{"formula": "In2Al2As3P", "sg": "Pmm2", "xc": "DFT-r2SCAN", "remark": "without LO-TO splitting", "highest-frequency Γ mode without LO–TO splitting [cm-1]": 396}
{"formula": "ZnLa3O", "sg": "Pm-3m", "case": "on the lattice of MgLa3O", "xc": "DFT-HSE06", "remark": "without LO-TO splitting", "highest-frequency Γ mode without LO–TO splitting [cm-1]": 322}
{"formula": "ZrTi2AgN", "sg": "P4/mmm", "case": "-1% uniaxial deformation along [110]", "xc": "PET-OMAD-S (machine-learned potential)", "remark": "without LO-TO splitting", "highest-frequency Γ mode without LO–TO splitting [cm-1]": 649}
{"formula": "Li2TlAsBr6", "sg": "R-3", "case": "in the unit cell of Li2TlSbBr6", "xc": "DFT-PBEsol", "remark": "without LO-TO splitting", "highest-frequency Γ mode without LO–TO splitting [cm-1]": 265}
{"formula": "NiCuAl2", "sg": "Fm-3m", "xc": "EAM (force field)", "remark": "without LO-TO splitting", "highest-frequency Γ mode without LO–TO splitting [cm-1]": 257}
{"formula": "Li3Lu2ScPt3Pb3", "sg": "Imm2", "xc": "PET-OMAD-S (machine-learned potential)", "remark": "without LO-TO splitting", "highest-frequency Γ mode without LO–TO splitting [cm-1]": 334}
{"formula": "B20 PtAl", "sg": "P213", "case": "applied [110]–[001] shear of +2.25%", "xc": "EAM (force field)", "remark": "without LO-TO splitting", "highest-frequency Γ mode without LO–TO splitting [cm-1]": 310}
{"formula": "KPtO6I", "sg": "P312", "xc": "DFT-r2SCAN", "remark": "without LO-TO splitting", "highest-frequency Γ mode without LO–TO splitting [cm-1]": 669}